Calculated properties

Crystal; Space group; Functional; Bulk modulus [GPa]
BaThO3; Pm-3m; DFT-r2SCAN; 120